Calculated properties

crystal, case, theory, remark, in-plane infrared intensity I_x + I_y per cell [km/mol]
α-cristobalite SiO₂(101) surface with 4.9 single silanol groups per nm², "band of the torsion of OH bonded to B (mixed with the skeletal bend at B bonded to three O; the lower in wavenumber of 2 such; 2 modes per cell) at the reacting site before the step B-O-H* + Hf(NMe2)4 → B-O-Hf(NMe2)3* + HNMe2 (earlier: BCl3 binds at O-H and loses Cl as HCl, then H2O replaces the grafted group's Cl with OH, releasing HCl (twice)), slab model with a cell area of 1.6 nm²", PBEsol, "not checked against measurements; less sure, as it couples to atoms that were held; rough, from few k-points", 79